DFT results

When Si on La's site next to Y on La's site in hexagonal La2O3 [P-3m1] (charge +1, C1 but nearly Cs symmetry, local vibrational mode: the 2nd highest of 4) is calculated with DFT-r2SCAN (remark: its lab check passed, but had no case like this), the harmonic wavenumber is 839 cm-1 and the harmonic wavenumber (³⁰Si in place of ²⁸Si at the defect's Si) is 826 cm-1.

When B on Si's site next to interstitial Cr in diamond cubic Si [Fd-3m] (charge +1, Cs but nearly C3v symmetry, local vibrational mode: the 2nd highest of 2) is calculated with HSE06 at r²SCAN's lattice, the harmonic wavenumber (64-site cell, one k-point) is 555 cm-1.

When Mg on Zn's site next to interstitial Li in wurtzite ZnO [P63mc] (charge +1, Cs symmetry, local vibrational mode: the 2nd highest of 5) is calculated with DFT-r2SCAN (remark: its lab check passed, but had no case like this; may lie within the host's longitudinal optical band), the harmonic wavenumber is 592 cm-1 and the harmonic wavenumber (⁶Li in place of ⁷Li at the defect's Li) is 610 cm-1.

When the band of the antisymmetric C-H stretch of CH3 bonded to C (mixed with the antisymmetric C-H stretch of CH2 bonded to C and Zn; 3 modes per cell) at the reacting site after the step O-H* + ZnEt2 → O-ZnEt* + C2H6 on a-InGaZnO$_{4}$ surface at a coverage of 6.9 OH/nm² (1.2 nm² supercell) is calculated with r²SCAN+rVV10 (remark: such values missed their lab check in r2SCAN+rVV10; one small patch, and a learned potential made the glass; noisy force constants; the product may have lower forms), the harmonic wavenumber (intensity-weighted mean) is 3063 cm-1, the anharmonic wavenumber (Morse estimate) is 2930 cm-1 and the harmonic wavenumber with D in place of H is 2267 cm-1.

When the band of the symmetric N-H stretch of NH2 bonded to Hf (the lower in wavenumber of 2 such; one mode per cell) at the reacting site before the step N-HfCl(NH2)2* + NH3 → N-Hf(NH2)3* + HCl (earlier: HfCl4 binds at N-H and loses Cl as HCl, then NH3 replaces the grafted group's Cl with NH2, releasing HCl (twice)) on β-Si$_{3}$N$_{4}$(0001) surface terminated with 6.0 NH$_{2}$ and 6.0 NH per nm² (1.5 nm² supercell) is calculated with DFT-PBEsol (remark: such values missed their lab check in r2SCAN+rVV10), the harmonic wavenumber is 3344 cm-1.

We ran DFT-r2SCAN on the As$_{\mathrm{Ga}}$-B$_{\mathrm{Ga}}$ associate in zincblende gallium monoarsenide [F$\bar{4}$3m] (charge +2, Cs symmetry, local vibrational mode: the 3rd highest of 3) and found that its harmonic wavenumber is 446 cm-1, its harmonic wavenumber (64-site cell, one k-point) is 439 cm-1 and its harmonic wavenumber (¹⁰B in place of ¹¹B at the defect's B) is 466 cm-1.

We ran HSE06 at r²SCAN's lattice on the C$_{\mathrm{Si}}$-Mg$_{\mathrm{Si}}$ associate in 4H-carborundum [P6$_{3}$mc] (4H polytype, charge +1, Cs symmetry, local vibrational mode: the 2nd highest of 4) (remark: the ground state's spin is unsure; may lie within the host's longitudinal optical band) and found that its harmonic wavenumber is 1010 cm-1.

When F on O's site next to interstitial H in HfO2 [Pca21] (charge -2, at a 3-fold site of O, C1 symmetry, local vibrational mode: the 2nd highest of 3) is calculated with HSE06 at r²SCAN's lattice, the harmonic wavenumber (96-site cell, one k-point) is 1319 cm-1.

We ran rev-vdW-DF2 on the band of the antisymmetric C-H stretch of CH3 bonded to O (6 modes per cell) at the reacting site before the step O-H* + O-Hf(OMe)3* → (O)2Hf(OMe)2* + MeOH (earlier: Hf(OMe)4 monomer binds at O-H and loses OMe as MeOH) on a-SiO$_{2}$ surface at a coverage of 4.1 OH/nm² (1.5 nm² supercell) (remark: such values missed their lab check in r2SCAN+rVV10; one small patch, and a learned potential made the glass) and found that its harmonic wavenumber (intensity-weighted mean) is 2970 cm-1.

We ran r²SCAN+rVV10 on the band of the antisymmetric Al-O stretch of OH bonded to three Al (7 modes per cell) on chlorinated α-Al2O3(0001), with 5.1 terminal Cl and 5.1 bridging OH per nm² (1.4 nm² supercell) (remark: such values missed their lab check in r2SCAN+rVV10) and found that its harmonic wavenumber (intensity-weighted mean) is 646 cm-1 and its harmonic wavenumber with D in place of H is 632 cm-1.

We ran r²SCAN+rVV10 on the band of the rock of CH2 bonded to C and three Ru (2 modes per cell) at the reacting site after the step ZnEt* → Zn* + Et* (earlier: ZnEt2 dissociates at its bond to Et) on bare Ru(0001) (1.0 nm² cell) (remark: such values missed their lab check in r2SCAN+rVV10; the product may have lower forms) and found that its harmonic wavenumber (intensity-weighted mean) is 615 cm-1 and its harmonic wavenumber with D in place of H is 462 cm-1.

We ran rev-vdW-DF2 on the band of the C-C stretch of CH bonded to two C (mixed with the bend of CH bonded to two C; the 3rd highest in wavenumber of 4 such; one mode per cell) at the reacting site after the step RuCp2 → Ru(C5H5)* + C5H5* on bare Al(111) (1.1 nm² cell) (remark: such values missed their lab check in r2SCAN+rVV10; the product may have lower forms) and found that its harmonic wavenumber is 1104 cm-1.

When the band of the bend of CH bonded to two C and Mo (mixed with the C-C stretch of CH bonded to two C and Mo; bend of CH bonded to two C and two Mo; the highest in wavenumber of 3 such; one mode per cell) at the reacting site after the step C5H5* → C5H4* + H* (earlier: Cp is adsorbed alone) on adsorbate-free Mo(110) (1.1 nm² supercell) is calculated with DFT-PBEsol (remark: such values missed their lab check in r2SCAN+rVV10; the product may have lower forms), the harmonic wavenumber is 1343 cm-1.

We ran DFT-PBEsol on the N$_{\mathrm{S}}$-Ta$_{\mathrm{W}}$ associate in 2H-tungsten(IV) sulfide [P6$_{3}$/mmc] (2H polytype, at the measured lattice, charge 0, Cs symmetry, local vibrational mode: the 2nd highest of 4, mainly a stretch of Ta-N) and found that its harmonic wavenumber is 600 cm-1.

We ran r²SCAN+rVV10 on a loss peak (mostly the Si-H stretch of SiH bonded to two Ge and Si) in the infrared difference spectrum (after less before, reacting groups only, field normal to the surface, 20 cm-1 line width) of the step Cl* + H* → HCl(g) (at neighbouring atoms of two dimers in one row (Si-Cl and Si-H)) on otherwise clean Si0.25Ge0.75(001)-2×1 (2.5 nm² supercell) (remark: the product may have lower forms) and found that its harmonic wavenumber is 2171 cm-1.

When the band of the bend of CH bonded to two C and Ru (the 6th highest in wavenumber of 6 such; 3 modes per cell) at the reacting site after the step RuCp2 → Ru(C5H5)* + C5H5* on bare Ir(111) (1.0 nm² cell) is calculated with rev-vdW-DF2 (remark: such values missed their lab check in r2SCAN+rVV10; the product may have lower forms), the harmonic wavenumber (intensity-weighted mean) is 777 cm-1.